## Ir(111) slab with a p(2×2) array of O adatoms in threefold fcc positions (¼ monolayer), surface Ir atom (bonded to H and 9 Ir; 1.2 Å below the adsorbate-free surface's top heavy atom; one of 3 alike) beside intact adsorbed Al(NMe2)3, adsorption density 0.98 nm⁻²
RPBE ΔSCF on r²SCAN+rVV10 geometries results
remark: its lab check passed, but had no case like this
binding energy of the Ir 4f7/2 photoemission line (zero at the Fermi level, calibrated using one measured line): 60.34 eV
iridium 4f7/2 core-electron binding energy shift (ΔCEBE) from the same level in the substrate: -0.47 eV